First-principles data

Compound & Symmetry & Case & Method & Remark & b(⁹¹Zr) (axial hf coupling, A∥ = a + 2b) [MHz] \\
\hline
monoclinic ZrO$_{2}$ & P2$_{1}$/c, No. 14 & Te$_\text{O}$ defect, charge -1, spin 1/2, on the O site with 3 Zr at a mean 2.09 Å, about C1 symmetry, nucleus: Zr with 7 O at 2.06 to 2.26 Å, 3.22 Å from the atom with the most spin & PBEsol on HSE06 geometries & hardly checked against measurements for such a metal; the orbital term is left out, and may be large; the isotropic part lacks core polarization & -1.55 \\
HfZrO$_{4}$ & Pc, No. 7 & La$_\text{Hf}$ defect, polar orthorhombic phase, Hf and Zr in alternate (001) planes, charge +1, spin 1, about C1 symmetry, nucleus: Zr with 7 O at 2.03 to 2.28 Å, 8.3 Å from the atom with the most spin & PBEsol on HSE06 geometries & a lower, rearranged state exists; the defect's images may have set the spin's place; the isotropic part lacks core polarization & -2.95 \\